Calculated properties

r²SCAN gives a single silicon vacancy near the boundary between SiO2 and (001) Si0.75Ge0.25 epitaxially strained to Si (8.9 Å into the Si0.75Ge0.25 from interface 2, at a site bonded to 1 Ge + 3 Si) (remark: one site in one model; a nearby site is lower; a lower state of another sort isn't counted; not converged with the cell's size; the same calculation in HSE06 missed its lab check) a Hubbard U of the defect level, U_eff, with q = 0 as the middle charge state of 0.34 eV, a Hubbard U of the defect level, U_eff, with q = -1 as the middle charge state of 0.17 eV and a Hubbard U of the defect level, U_eff, with q = -2 as the middle charge state of 0.78 eV. HISS predicts that oxygen vacancy (V_O) in the vicinity of the Al2O3/GaN(0001) interface (4.7 Å into the amorphous Al2O3 from interface 2, the N face, (000-1), of GaN against Al2O3, at a site bonded to 3 Al) (remark: one site in one model; includes a wider rearrangement of the stack; a lower structure may be missing; the same calculation in HSE06 missed its lab check) has a Hubbard U of the defect level, U_eff, with q = +1 as the middle charge state of 0.29 eV. HISS predicts that amorphous indium gallium zinc oxide (In:Ga:Zn = 3:1:1 in atomic ratio) with interstitial oxygen (at a site where it rests at charge 0 as a peroxide ion, with O bonded to Zn at 2.01 Å, Zn at 2.01 Å, Zn at 2.09 Å, and O bonded to Zn at 1.95 Å, In at 2.42 Å, Zn at 2.46 Å) (remark: a learned potential made the glass; not checked against measurements, and a related check on crystals missed; a single hole may be bound too weakly; one site in one model) has a correlation energy U including structural relaxation of -1.22 eV. TASK gives near-interface O vacancy in Si4O5N2/Si(001) (3.4 Å into the amorphous Si4O5N2 from interface 2, at a site bonded to 2 Si) (remark: one site in one model; the same calculation in HSE06 missed its lab check) a Hubbard U of the defect level, U_eff, with q = +1 as the middle charge state of -1.23 eV. HSE predicts that a near-interface O vacancy in SiO2/4H-SiC(11-20) (3.9 Å into the amorphous SiO2 from interface 1, at a site bonded to 2 Si) (remark: one site in one model; not converged with the cell's size; this method missed its lab check) has a Hubbard U of the defect level, U_eff, with q = +1 as the middle charge state of -2.10 eV. HISS predicts that N on O's site in amorphous In-Ga oxide (In:Ga = 1:1) (at an O site originally bonded to Ga at 1.83 Å, In at 2.09 Å, In at 2.10 Å) (remark: a learned potential made the glass; not checked against measurements, and a related check on crystals missed; a single hole may be bound too weakly; one site in one model; includes a lasting rearrangement of the glass) has a correlation energy U including structural relaxation of 2.13 eV. r²SCAN gives self-trapped holes (a peroxide at charge +2) in amorphous InGaZnO4 of low density (5.53 g/cm³) (on atoms within a few Å of an O site at the top of the valence band, originally bonded to Ga at 2.00 Å, Zn at 2.06 Å, In at 2.08 Å, In at 2.16 Å) (remark: a learned potential made the glass; not checked against measurements, and a related check on crystals missed; a single hole may be bound too weakly; one site in one model; includes a lasting rearrangement of the glass; a lower form of another sort isn't counted; the holes would rather be in the valence band) a correlation energy U including structural relaxation of -0.15 eV. r2SCAN+rVV10 predicts that an S vacancy near the interface of h-BN on monolayer MoS2 (1.5 Å into the monolayer MoS2 from interface 2, at a site bonded to 3 Mo) (remark: one site in one model; includes a wider rearrangement of the stack; not converged with the cell's size; a broken-symmetry spin state; the same calculation in HSE06 missed its lab check) has a Hubbard U of the defect level, U_eff, with q = -1 as the middle charge state of 0.69 eV. r²SCAN gives an interface-adjacent O vacancy for o-Hf0.5Zr0.5O2(100) on a-SiO2 (4.5 Å into the orthorhombic Hf0.5Zr0.5O2 from interface 2, at a site bonded to 1 Hf + 2 Zr) (remark: one site in one model; the same calculation in HSE06 missed its lab check) a Hubbard U of the defect level, U_eff, with q = +1 as the middle charge state of 0.55 eV, a Hubbard U of the defect level, U_eff, with q = 0 as the middle charge state of 0.97 eV and a Hubbard U of the defect level, U_eff, with q = -1 as the middle charge state of 0.06 eV. HISS predicts that a substitutional nitrogen impurity (N_O) in amorphous In-Ga-Zn-O of composition In:Ga:Zn = 1:1:4 (at an O site originally bonded to Ga at 1.84 Å, Ga at 1.88 Å, Zn at 2.02 Å, Zn at 2.25 Å) (remark: a learned potential made the glass; not checked against measurements, and a related check on crystals missed; a single hole may be bound too weakly; one site in one model; includes a lasting rearrangement of the glass) has a correlation energy U including structural relaxation of -0.48 eV. r²SCAN gives interstitial O in amorphous In-Ga-Zn oxide (In:Ga:Zn = 5:1:6) (at a site where it rests at charge 0 as a peroxide ion, with O bonded to Ga at 1.88 Å, In at 2.37 Å, and O bonded to Zn at 2.01 Å, Zn at 2.12 Å, In at 2.36 Å) (remark: a learned potential made the glass; not checked against measurements, and a related check on crystals missed; a single hole may be bound too weakly; one site in one model; includes a lasting rearrangement of the glass) a correlation energy U including structural relaxation of 0.51 eV. HSE predicts that oxygen vacancy near the a-SiO2/a-InGaZnO4 interface (model 2) (5.2 Å into the amorphous InGaZnO4 from interface 1, at a site bonded to 1 Ga + 1 In + 2 Zn) (remark: one site in one model; a nearby site is lower; a lower state of another sort isn't counted; not converged with the cell's size; a lower structure may be missing; this method missed its lab check) has a Hubbard U of the defect level, U_eff, with q = +1 as the middle charge state of -1.05 eV. DD-PBE0 predicts that a +2 charged peroxide defect (self-trapped holes) in amorphous indium gallium zinc oxide (In:Ga:Zn = 10:1:1) (on atoms within a few Å of an O site at the top of the valence band, originally bonded to Zn at 1.99 Å, In at 2.00 Å, In at 2.05 Å) (remark: a learned potential made the glass; not checked against measurements, and a related check on crystals missed; a single hole may be bound too weakly; one site in one model; includes a lasting rearrangement of the glass; a lower form of another sort isn't counted) has a correlation energy U including structural relaxation of -0.75 eV. HSE06 (relaxed in HSE06) gives oxygen interstitial defect in a-In-Zn-O, In/Zn = 1/3 (at a site where it rests at charge 0 as a peroxide ion, with O bonded to Zn at 1.99 Å, In at 2.20 Å, In at 2.52 Å, and O bonded to Zn at 1.95 Å, In at 2.14 Å) (remark: a learned potential made the glass; not checked against measurements, and a related check on crystals missed; one site in one model) a correlation energy U including structural relaxation of -0.50 eV. HSE predicts that N on O's site in amorphous In-Ga-Zn oxide (In:Ga:Zn = 1:1:2) (at an O site originally bonded to Zn at 1.92 Å, Zn at 1.95 Å, In at 2.11 Å) (remark: a learned potential made the glass; not checked against measurements, and a related check on crystals missed; a single hole may be bound too weakly; one site in one model; includes a lasting rearrangement of the glass) has a correlation energy U including structural relaxation of -0.58 eV. DD-PBE0 predicts that a substitutional nitrogen impurity (N_O) in amorphous In-Ga-Zn-O of composition In:Ga:Zn = 5:1:3 (at an O site originally bonded to Ga at 1.92 Å, Zn at 2.14 Å, In at 2.26 Å, In at 2.28 Å) (remark: a learned potential made the glass; not checked against measurements, and a related check on crystals missed; a single hole may be bound too weakly; one site in one model) has a correlation energy U including structural relaxation of -1.10 eV. HSE gives interstitial H near the interface of Si3N4 on Si(001) (0.5 Å into the Si from interface 1, bonded to 1 N at charge +1, bonded to 2 Si at charge -1) (remark: one site in one model; the H stays a proton, with its electrons on the stack's own atoms; this method missed its lab check) a Hubbard U of the defect level, U_eff, with q = 0 as the middle charge state of -0.92 eV. r²SCAN gives In on Hf's site near the interface of amorphous HfO2 on amorphous InGaZn4O7 (0.7 Å into the amorphous HfO2 from interface 1, at a site bonded to 5 O) (remark: one site in one model; the same calculation in HSE06 missed its lab check) a Hubbard U of the defect level, U_eff, with q = 0 as the middle charge state of 0.13 eV. HSE gives an O vacancy near the interface of amorphous HfO2 on amorphous InGaZnO4 (0.7 Å into the amorphous InGaZnO4 from interface 1, at a site bonded to 1 Hf + 1 In + 1 Zn) (remark: one site in one model; a nearby site is lower; a lower state of another sort isn't counted; a lower structure may be missing; this method missed its lab check) a Hubbard U of the defect level, U_eff, with q = +1 as the middle charge state of -0.62 eV. HISS gives an S vacancy near the a-HfO2/monolayer-MoS2 interface (1.5 Å into the monolayer MoS2 from interface 2, at a site bonded to 3 Mo) (remark: one site in one model; a broken-symmetry spin state; the same calculation in HSE06 missed its lab check) a Hubbard U of the defect level, U_eff, with q = 0 as the middle charge state of 1.01 eV and a Hubbard U of the defect level, U_eff, with q = -1 as the middle charge state of 0.70 eV. HSE06 (relaxed in HSE06) gives a peroxide defect (q = +2) formed by hole self-trapping in amorphous Ga-Zn oxide with Ga:Zn = 2:1 (on atoms within a few Å of an O site at the top of the valence band, originally bonded to Zn at 1.86 Å, Zn at 1.87 Å, Zn at 1.90 Å) (remark: a learned potential made the glass; not checked against measurements, and a related check on crystals missed; one site in one model) a correlation energy U including structural relaxation of -0.20 eV. HISS predicts that a substitutional nitrogen impurity (N_O) in amorphous In-Ga-Zn-O of composition In:Ga:Zn = 2:2:1 (at an O site originally bonded to Ga at 1.86 Å, Ga at 1.92 Å, In at 2.17 Å) (remark: a learned potential made the glass; not checked against measurements, and a related check on crystals missed; a single hole may be bound too weakly; one site in one model) has a correlation energy U including structural relaxation of 0.50 eV. r²SCAN gives an O vacancy near the interface of amorphous Al2O3 on amorphous InGaZn4O7 (3.7 Å into the amorphous InGaZn4O7 from interface 1, at a site bonded to 1 In + 3 Zn) (remark: one site in one model; not converged with the cell's size; a lower structure may be missing; the same calculation in HSE06 missed its lab check) a Hubbard U of the defect level, U_eff, with q = +1 as the middle charge state of -0.57 eV. HSE predicts that an N vacancy near the interface of a SiO2 layer on top of Si3N4 (3.1 Å into the amorphous Si3N4 from interface 1, at a site bonded to 3 Si) (remark: one site in one model; this method missed its lab check) has a Hubbard U of the defect level, U_eff, with q = +2 as the middle charge state of -0.34 eV, a Hubbard U of the defect level, U_eff, with q = +1 as the middle charge state of 1.68 eV and a Hubbard U of the defect level, U_eff, with q = 0 as the middle charge state of 0.73 eV.